Simulation summary

Crystal; Space group; Case; Method; Remark; Result
trigonal Al4Cr2O9(0001); P-3c1; Cr-terminated, with 3 O beneath and, on the other side, Al-terminated, with 3 O beneath; r2SCAN+U; -; "avg. surface energy γs 1.85 J m-2; position of filled surface states above the valence band edge 0.22 eV; energy of the lowest unoccupied surface state below the CBM 1.26 eV; mean tensile surface stress τ (in-plane average) -2.2 N/m"
monoclinic CdCu2Se3SnTe; Cm; substitutional fluorine on the selenium site (F_Se), site 2a at 0.88 0 0.77; r2SCAN+rVV10 with HSE06 band edges; -; "(+1/-1) level relative to the valence band maximum 0.39 eV; (+1/-1) level's depth below the conduction band minimum 0.20 eV"
cubic ordered Hf0.25Ti0.75N; Pm-3m; neutral hafnium vacancy (V_Hf), Hf-rich; r²SCAN; -; "formation energy without structural relaxation 4.42 eV; change in net magnetic moment 0.0 μ_B"
Ba2LaCu2CoO7; Pmmm; -; r²SCAN; -; mean atomic volume 13.9 A^3/atom
monoclinic calcium metavanadate; C2/m; substitutional nitrogen on the oxygen site (N_O), site 4i at 0.25 0 0.4; r2SCAN with HSE06 band edges; further charges may be stable; "no. of unpaired e⁻ (charge +3) 0.00; no. of unpaired e⁻ (charge +2) 1; no. of unpaired e⁻ (charge 0) 1; no. of unpaired e⁻ (charge -1) 0.00"
α-alumina; R-3c; silicon-germanium pair (Si_Al–Ge_Al); HSE06; -; "association energy (EF at the VBM, isolated defects minus complex) -0.42 eV; association energy (EF at midgap, isolated defects minus complex) -0.42 eV; association energy (neutral pair from neutral constituents, isolated defects minus complex) 2.96 eV"
cubic CaTe2; Pa-3; substitutional arsenic on the tellurium site (As_Te); HSE06; -; "(+3/+1) level relative to the valence band maximum 0.11 eV; (+3/+1) level's depth below the conduction band minimum 2.48 eV; (+1/0) level relative to the valence band maximum 1.05 eV; (+1/0) level's depth below the conduction band minimum 1.54 eV; (0/-1) level relative to the valence band maximum 1.10 eV; (0/-1) level's depth below the conduction band minimum 1.49 eV"
rhombohedral BaP2Sn2; R-3m; -; HSE06; -; calculated monolayer band gap 1.28 eV
orthorhombic In2O5Ra2; Ima2; substitutional magnesium on the indium site (Mg_In), site 4b at 0.25 0.56 0.02; r2SCAN with HSE06 band edges; further charges may be stable; "no. of unpaired e⁻ (charge 0) 1; no. of unpaired e⁻ (charge -1) 0.00"
hexagonal CuLa3S7Si; P6_3; copper vacancy (V_Cu); DD-RSH-CAM; further charges may be stable; "(+1/0) level relative to the valence band maximum 0.22 eV; (+1/0) level's depth below the conduction band minimum 2.84 eV; (0/-1) level relative to the valence band maximum 1.16 eV; (0/-1) level's depth below the conduction band minimum 1.89 eV"
tetragonal strontium titanate; -; germanium hopping between interstitial positions, charge state +4; RPA+ on HSE06's orbitals; "r2SCAN's value in the smaller cell, where this and the later corrections are taken, differs from the larger cell's by 0.22 eV; this method missed its lab check"; migration energy barrier for 3D percolation 0.83 eV
WOF4; I4; F vacancy; HSE06; -; "(+1/0) level relative to the valence band maximum 4.49 eV; (+1/0) level's depth below the conduction band minimum 1.79 eV"
monoclinic Mo2O7Zn; P2_1; electron trapped by its own lattice distortion; r²SCAN; -; "trapping energy E_trap 0.72 eV; level position below the CBM 1.58 eV; lattice deformation energy 0.86 eV"
Mg3ZnO4; Cmmm; interstitial H; r2SCAN with HSE06 band edges; -; "(+1/-1) level relative to the valence band maximum 4.45 eV; (+1/-1) level's depth below the conduction band minimum 0.84 eV"
cubic AsRuV; F-43m; vanadium vacancy (Vac_V), in the growth that favours it most; r2SCAN with HSE06 band edges; -; "energy of formation for net charge +3 with the electron chemical potential at the VBM 1.10 eV; energy of formation for net charge +2 with the electron chemical potential at the VBM 0.84 eV; energy of formation for net charge +1 with the electron chemical potential at the VBM 0.61 eV; energy of formation for net charge -1 with the electron chemical potential at the VBM 2.35 eV"
tetragonal ordered Sr0.5Ca0.5Se; P4/nmm; substitutional fluorine on the selenium site (F_Se), site 2c at 0.25 0.25 0.38, in the growth that favours it most; r2SCAN+rVV10 with HSE06 band edges; further charges may be stable; "energy of formation for net charge +1 with the electron chemical potential at the VBM -1.48 eV; energy of formation for net charge -1 with the electron chemical potential at the VBM 4.73 eV"